| Crystal | Symmetry | Case | Theory | Remark | Result |
|---|---|---|---|---|---|
| underdense amorphous InGaZnO4 of density 5.53 g/cm³ | - | O atom (bonded to 1 Ga and 2 Zn; 3.92 Å from the defect) at an O vacancy holding two H (charge 0; as two H on metals; the missing O was bonded to 3 In and 1 Ga; nearest metals Ga at 1.9 Å, In at 2.3 Å, In at 2.4 Å, In at 2.8 Å and In at 3.6 Å) | r2SCAN | not checked against measurements; a learned potential made the glass; includes a lasting rearrangement of the glass; with the core hole its sign may differ | initial-state oxygen 1s core-electron binding energy minus its mean value in the film without defects -0.25 eV; initial-state chemical shift of the O 1s XPS binding energy from the same atom's defect-free value -0.19 eV |
| an isolated pair of neutral Ar and Pd atoms | - | lowest electronic state found, classical scattering by the repulsive part of the potential, by centre-of-mass energy | scalar-relativistic PBE0 | not checked against measurements | elastic momentum-transfer cross section Q_m at 100 eV 3.87 Å²; elastic momentum-transfer cross section Q_m at 300 eV 2.40 Å²; elastic momentum-transfer cross section Q_m at 1000 eV 1.30 Å²; elastic momentum-transfer cross section Q_m at 3000 eV 0.638 Å² |
| ring-opening reaction of cyclo[C(C)CHCHC(CC)CHCH]* to adsorbed CHCHC(CC)CHCHCC over Ru(0001) | - | - | rev-vdW-DF2 | this method missed its lab check | intrinsic activation energy of the surface step, from the adsorbed reactant 1.23 eV |
| Si-O bond cleavage in Si(OH)3-OH by HF2⁻ in aqueous solution | - | 1 further explicit water, etchant at 1 mol/L, associative path | r²SCAN-D4/SMD//B3LYP-D4 | this method missed its lab check; with so few waters the separated reactants lie too high, so the etchant seems too reactive | Gibbs free energy of the reactant complex relative to the separated reactants at 25 °C -2.1 kJ mol⁻¹; G_rel of the 1st TS (forming Si–F bond, 25 °C, zero at separated reactants) 36.3 kJ mol⁻¹; free energy of the adduct intermediate relative to the isolated reactants at 25 °C 17.3 kJ mol⁻¹; ΔG_TS2 (Si-O breaking + H transfer, T = 25 °C, relative to the free reactants) 19.8 kJ mol⁻¹; ΔG_PC relative to isolated reactants (T = 25 °C) -11.8 kJ mol⁻¹ |
| the gas-phase dissociation RhCp(CO)(NCMe) → RhCp(NCMe) + CO | - | NCMe: acetonitrile | r²SCAN-D4//ωB97X-D3(BJ) | not checked against measurements | 0 K bond dissociation energy 2.46 eV |
| bare (100)-oriented TiN relative to amorphous Si3N4 with surface group densities of 4.3 nm⁻² for NH2 and 4.3 nm⁻² for NH | - | initial uptake of RuO4 after the inhibitor acetylacetone (enol) (100 Pa; a full layer wherever it stays), precursor at 10 Pa | transition-state theory on r²SCAN+rVV10 (no better than guessing on published processes) | this method missed its lab check on sticking probabilities; first steps on ideal surfaces, not a film's selectivity; one patch of a glass that a learned potential made; the limits are for a further step that takes 1 s or no time; the slab has a lower form; this approach missed its lab check on selectivity; uptake on TiN(100) is rough | lower-bound log₁₀ uptake-rate ratio, TiN(100)/Si3N4, at 150 °C 7.5; lower-bound log₁₀ uptake-rate ratio, TiN(100)/Si3N4, at 250 °C 6.9; lower-bound log₁₀ uptake-rate ratio, TiN(100)/Si3N4, at 350 °C 6.4; upper-bound log10 uptake-rate ratio TiN(100)/Si3N4 at 150 °C 10.4; upper-bound log10 uptake-rate ratio TiN(100)/Si3N4 at 250 °C 9.2; upper-bound log10 uptake-rate ratio TiN(100)/Si3N4 at 350 °C 8.4 |
| CHCN on Si-terminated NiSi2(111) | - | - | rev-vdW-DF2 | - | q_Bader(ads) -1.40 e; Δφ on adsorption at 1.15 nm² per adsorbate 0.02 eV; highest unscaled harmonic adsorbate frequency ω_max 3111 cm⁻¹ |
| a-In2O3 | - | O atom (bonded to 4 In; 2.83 Å from the defect) at interstitial H (charge +1; as a hydroxyl; nearest metals In at 2.6 Å, In at 2.6 Å, In at 2.7 Å, In at 3.1 Å and In at 3.3 Å) | r2SCAN | not checked against measurements; a learned potential made the glass; without the cell's charged background, about 0.2 eV higher per unit of positive charge; with the core hole its sign may differ | initial-state oxygen 1s core-electron binding energy minus its mean value in the film without defects -0.11 eV; initial-state chemical shift of the O 1s XPS binding energy from the same atom's defect-free value -0.14 eV |
| Lu5Tl3 intermetallic | P63/mcm, #193 | r2SCAN structure | r²SCAN + Boltzmann transport with a constant mean free path | this method missed its lab check; the mean Hall coefficient's sign depends on the scattering that is assumed; the bands' parts of the mean Hall coefficient nearly cancel, so unequal scattering could change even its sign | low-field Hall coefficient R_0 for H ∥ a at T = 295 K 3.21 ×10⁻¹⁰ m³/C; ordinary part of the weak-field Hall coefficient at 295 K for H//c (R_H < 0 if electron-like) -4.93 ×10⁻¹⁰ m³/C; ordinary Hall effect (OHE) coefficient averaged over orientations at 295 K (weak field, negative for electrons) 0.496 ×10⁻¹⁰ m³/C |
| second transition state in the aqueous cleavage of the Sn-O bond of Sn(OH)3-OZn(OH)(H2O)2 (a cluster model of an oxide of In, Ga, Zn or Sn, such as IGZO or ITO) by H3PO4 | - | 3 further explicit waters, etchant at 1 mol/L, a path on which the metal first binds the new group; at this point: H transfer | ωB97M-V/SMD//B3LYP-D4 | - | Wiberg bond order (WBO) of the tin–oxygen bond to the leaving group 0.28; IAO charge on the central Sn atom 1.93 e; intrinsic atomic orbital (IAO) charge of the departing oxygen -0.85 e |
| amorphous SiO2 with 4.1 OH per nm² | - | Mo(CO)6 adsorbed on a full inhibitor layer of acetic acid (bound by AcOH + OH* → C2H3O2* + H2O; 3.4 per nm²), 1.45 nm² cell, gas at 10 Pa | transition-state theory on r²SCAN+rVV10 | not checked against measurements; one patch of a glass that a learned potential made; the slab has a lower form; with estimated vibrations | log10 of the equilibrium fractional coverage by the intact molecule at 250 °C, ignoring reactions -6.6 |
| gas-phase dissociative attachment (e + SnF(NH2)3 → NH2 + SnF(NH2)2⁻) | - | - | ωB97M-V//ωB97X-D3(BJ) | not checked against measurements | thermodynamic threshold energy at 0 K 0.54 eV |
| bare TiN(100) | - | C atom (bonded to 3 H and C; one of 4 alike) of intact adsorbed SiH3(NiPr2), coverage 0.86 per nm² | r²SCAN on r²SCAN+rVV10 geometries | - | Bader effective charge of carbon in the ground state 0.00 e; spread of the C 1s initial-state shifts across like atoms (highest minus lowest) 0.12 eV |
| the gas-phase dissociative ionization e⁻ + GaCl2(NH3) → GaCl2 + NH3⁺ + 2 e⁻ | - | - | PBE0-D3(BJ)//ωB97X-D3(BJ) | not checked against measurements | thermodynamic threshold energy at 0 K 10.95 eV |
| Au | Fm-3m | Zr on Au's site at the intrinsic stacking fault on (111) | PBEsol on rescaled r²SCAN geometries (VASP) | not checked against measurements | E_seg at the site nearest the fault plane, negative for binding 0.030 eV; E_seg at the most stable site near the fault, negative for binding -0.001 eV |
| an adlayer of atomic H on Mo(111) | - | 1.2 nm² cell | RPBE//rev-vdW-DF2 | - | mean energy of formation per adsorbate from H2(g) at 17.5 per nm² -0.32 eV |
| bare Ge(100), with buckled dimers (p(2×2)) | - | GeCl4 adsorbed, 1.28 nm² cell | transition-state theory on rev-vdW-DF2//r²SCAN+rVV10 | this method missed its lab check on desorption | Arrhenius activation energy E_a,des for desorption of the intact molecule, T = 250 °C 0.31 eV; log10 of the molecular desorption rate constant in s⁻¹ at 150 °C 12.0; log10 of the molecular desorption rate constant in s⁻¹ at 250 °C 12.7 |
| TiO2:Al,Ta (rutile, 1 Al_Ti + 1 Ta_Ti in 8 f.u.) | - | lowest arrangement found, (001) film at 0% biaxial strain, space group Cm | r²SCAN+rVV10 | not checked against measurements | total-energy difference (strained minus stress-free cell) 0.0 meV per formula unit; mean in-plane stress σ_∥ (tension positive) 0.0 GPa |
| SiH3 on a ScSi(010) surface terminated by both Sc and Si atoms (indexed with c < a < b) | - | - | rev-vdW-DF2 | this method missed its lab check | formation energy referenced to gas-phase SiH4 and H2 -0.97 eV |
| cristobalite-like GeSe2 | I-42d | Ta on Ge's site | r²SCAN+rVV10 | the spin is unsure | unpaired electron number in the q = +1 state 0.0; unpaired electron number in the q = 0 state 1; unpaired electron number in the q = -1 state 0.0; unpaired electron number in the q = -2 state 1; Ta site-projected magnetic moment inside the PAW augmentation sphere, defect charge 0 0.50 Bohr magnetons; Ta site-projected magnetic moment inside the PAW augmentation sphere, defect charge -2 0.46 Bohr magnetons |
| gas-phase abstraction Rh(C2H4)2(acac) + CH3 → Rh(CH3C(O)CHC(CH2)O)(C2H4)2 + CH4 | - | acac: acetylacetonate | transition-state theory with Eckart tunneling on ωB97M-V//ωB97X-D3(BJ) | not checked against measurements | common logarithm of the limiting high-pressure reaction probability per collision at 100 °C -8.4; common logarithm of the limiting high-pressure reaction probability per collision at 200 °C -7.5; common logarithm of the limiting high-pressure reaction probability per collision at 300 °C -6.9; common logarithm of the limiting high-pressure reaction probability per collision at 400 °C -6.4 |
| fluorinated monoclinic HfO2(-111) surface (18.3 F/nm²) | - | Mo atom (bonded to 2 O and 2 Cl, and to F of the surface) of intact adsorbed MoO2Cl2, coverage 0.76 per nm² | r²SCAN on r²SCAN+rVV10 geometries | the surface is metastable, as it has a lower form; a bond of the surface opens | Bader effective charge of molybdenum in the ground state 2.51 e |
| a Ga dangling bond (backed by two As and one O) near the interface of Al2O3 on cation-terminated In0.5Ga0.5As(001) | - | 0.5 Å into the In0.5Ga0.5As from interface 2, the lower cation-terminated (001) face of In0.5Ga0.5As against Al2O3, total charge 0, reaction: Ga-H + H′2 → Ga-H′ + HH′ | r²SCAN + harmonic transition-state theory | one path at one site in one model; the reactants have a lower arrangement; only H's modes are counted; no tunnelling; not checked against measurements | k_H/k_D for the forward reaction at 125 °C 1.5; k_H/k_D for the forward reaction at 400 °C 1.6 |
| SiH2I2 adsorbed at the hydroxylated (111) facet of bixbyite-structured Y2O3 bearing 3.1 bridging OH groups per nm² | - | coverage 0.52 per nm², intact | r²SCAN+rVV10 | not checked against measurements; at best metastable, as a reacted form is lower in r2SCAN+rVV10 | adsorption energy (negative if bound) -1.93 eV |